According to PBEsol, the band of the Si-O stretch of OH bonded to Si (mixed with the bend of OH bonded to Si; motion of the slab's own bonds; 4 modes per cell) at the reacting site before the step O-H* + Si(nPr)(OMe)3 → O-Si(nPr)(OMe)2* + MeOH on SiO₂(101) (α-cristobalite, 4.9 single silanols/nm²) (1.6 nm² surface cell) has an average length of the bonds undergoing the stretching vibration of 1.642 angstrom.

At the rev-vdW-DF2 level, the band of the Si-Si stretch of SiH3 bonded to Si (mixed with the motion of the slab's own bonds; Si-Si stretch of SiH2 bonded to two Si; one mode per cell) at the reacting site before the step Si2H5* → SiH* + SiH4(g) (at two bonded surface atoms (Si-Si2H5 and Si-H)) on otherwise H-covered Si(110) (1.3 nm² cell) shows an average length of the bonds undergoing the stretching vibration of 2.351 angstrom.

At the rev-vdW-DF2 level, the band of the Si-N stretch of NH2 bonded to Si (mixed with the motion of the slab's own bonds; one mode per cell) at the reacting site before the step N-MoF5* + N2H4 → N-MoF4(NHNH2)* + HF (earlier: MoF6 binds at N-H and loses F as HF; one surface proton had also moved) on β-Si3N4(0001) with 6.0 NH2 and 6.0 NH per nm² (1.5 nm² cell) shows an average length of the bonds undergoing the stretching vibration of 1.725 angstrom.